With RPBE, we obtain for the Σ59 (7-13)[11-2] symmetric tilt grain boundary in fluorite NiSi2 (remark: not checked against measurements) a work of separation, W_sep of 1.35 J/m².